Within r²SCAN, vanadium(V) oxide (V₂O₅) [I4/mmm, #139] is found to have a density of electronic states g(E) within roughly 0.2 eV on either side of the Fermi level of 0.246 states/eV per atom.
Within PBE, Ba2CuTlO5 [P4/mmm] (+3% biaxial strain in the (001) plane, other dimensions held) (remark: doubtful) is found to have a density of electronic states g(E) within roughly 0.2 eV on either side of the Fermi level of 0.767 states/eV per atom and an energy relative to the unstrained structure of 16.23 meV atom⁻¹.
Within LDA, MoReS3Te [P3m1] is found to have a density of electronic states g(E) within roughly 0.2 eV on either side of the Fermi level of 0.354 states/eV per atom.
Within WC, TiMoCoAl [Pmmm, #47] (ε_biax = +3% in the (010) plane, all other strains zero) is found to have a density of electronic states g(E) within roughly 0.2 eV on either side of the Fermi level of 1.148 states/eV per atom, an average vF of 2.897 10⁵ m/s, an energy relative to the unstrained structure of 29.28 meV atom⁻¹ and a direction-averaged in-plane stress σip (positive for tension) of 10.97 GPa.
ordered Ta₀.₅Nb₀.₅N [P6̄m2, #187] (under biaxial strain of +2.4% in the (101̄0) plane) was studied in WC, where its density of electronic states g(E) within roughly 0.2 eV on either side of the Fermi level equals 0.185 states/eV per atom and its average vF equals 4.172 10⁵ m/s.
cubic niobium mononitride was studied in WC, where its density of electronic states g(E) within roughly 0.2 eV on either side of the Fermi level equals 0.491 states/eV per atom and its average vF equals 8.400 10⁵ m/s.
GdCo₂GeSi [I4mm, #107] was studied in PBEsol, where its density of electronic states g(E) within roughly 0.2 eV on either side of the Fermi level equals 0.667 states/eV per atom, its electron spin polarization in an energy window around EF equals 8.32 % and its largest on-site spin moment equals 6.944 μB.
Within AM05, fluorite-type stannic oxide (remark: doubtful) is found to have a density of electronic states g(E) within roughly 0.2 eV on either side of the Fermi level of 0.015 states/eV per atom.
Within PBE, Hf6CoBi2 [P-62m] (+1.5% biaxial strain in the (0001) plane) is found to have a density of electronic states g(E) within roughly 0.2 eV on either side of the Fermi level of 0.649 states/eV per atom, an energy relative to the unstrained structure of 5.951 meV atom⁻¹ and a direction-averaged in-plane stress σip (positive for tension) of 3.033 GPa.
Within r²SCAN, B11 TiAg [P4/nmm] is found to have a density of electronic states g(E) within roughly 0.2 eV on either side of the Fermi level of 0.417 states/eV per atom.
Within PBEsol, Ni₂GaSb [Pmn2₁, #31] (+2.4% [001] uniaxial strain, lateral dimensions fixed) is found to have a density of electronic states g(E) within roughly 0.2 eV on either side of the Fermi level of 0.337 states/eV per atom, an energy relative to the unstrained structure of 3.365 meV atom⁻¹ and a uniaxial stress (tension positive) of 3.273 GPa.
Within LDA, PtBi2 [P31m] (-1.5% biaxial strain in the (0001) plane) is found to have a density of electronic states g(E) within roughly 0.2 eV on either side of the Fermi level of 0.354 states/eV per atom and a direction-averaged in-plane stress σip (positive for tension) of -1.881 GPa.
MnCo₄Ni₃ [P4̄m2, #115] (uniaxially strained by -2% along [001]) was studied in PBEsol, where its density of electronic states g(E) within roughly 0.2 eV on either side of the Fermi level equals 1.087 states/eV per atom, its electron spin polarization in an energy window around EF equals -39.94 % and its largest on-site spin moment equals 2.904 μB.
WTaCo₆ [P6̄m2, #187] was studied in WC, where its density of electronic states g(E) within roughly 0.2 eV on either side of the Fermi level equals 0.993 states/eV per atom and its largest on-site spin moment equals 0.000 μB.
Within PBEsol, Ru₂NiCu [R3m, #160] (constrained to the Co₂NiCu lattice) is found to have a density of electronic states g(E) within roughly 0.2 eV on either side of the Fermi level of 0.955 states/eV per atom and an average vF of 3.720 10⁵ m/s.
Within LDA, InTaSe₄ [P6̄m2, #187] (external pressure of 1 GPa) is found to have a density of electronic states g(E) within roughly 0.2 eV on either side of the Fermi level of 0.793 states/eV per atom.
Within PBEsol, KLaNb2O6 [P4/mmm] (+1.8% shear strain between [001] and [100]) is found to have a density of electronic states g(E) within roughly 0.2 eV on either side of the Fermi level of 0.287 states/eV per atom.
Within PBE, ordered PtGe₀.₅Si₀.₅ [Pmn2₁, #31] (under biaxial strain of +1.5% in the (010) plane) is found to have a density of electronic states g(E) within roughly 0.2 eV on either side of the Fermi level of 0.261 states/eV per atom, an energy relative to the unstrained structure of 4.065 meV atom⁻¹ and a direction-averaged in-plane stress σip (positive for tension) of 2.904 GPa.
Within LDA, Al₂PI [P6̄m2, #187] (constrained to the Al₂PBr lattice) is found to have a density of electronic states g(E) within roughly 0.2 eV on either side of the Fermi level of 0.339 states/eV per atom.
PbZnSiS₄ [R3m, #160] (external pressure of 3 GPa) was studied in PBE+D3(BJ), where its density of electronic states g(E) within roughly 0.2 eV on either side of the Fermi level equals 0.276 states/eV per atom.
Si₄C [Cm, #8] (under biaxial strain of -0.5% in the (0001) plane) was studied in GFN1-xTB (tight binding), where its density of electronic states g(E) within roughly 0.2 eV on either side of the Fermi level equals 0.068 states/eV per atom, its energy relative to the unstrained structure equals 0.600 meV atom⁻¹ and its direction-averaged in-plane stress σip (positive for tension) equals -1.023 GPa.
LiNi₂Sn [Fm3̄m, #225] (under biaxial strain of -2% in the (110) plane) was studied in PBEsol+SOC, where its density of electronic states g(E) within roughly 0.2 eV on either side of the Fermi level equals 0.619 states/eV per atom and its average vF equals 5.210 10⁵ m/s.
WGeSi [I4mm, #107] was studied in revTPSS, where its density of electronic states g(E) within roughly 0.2 eV on either side of the Fermi level equals 0.144 states/eV per atom.
Within PBE, Si₄CGe₃ [Amm2, #38] (uniaxially strained by -1.5% along [100]) is found to have a density of electronic states g(E) within roughly 0.2 eV on either side of the Fermi level of 0.111 states/eV per atom.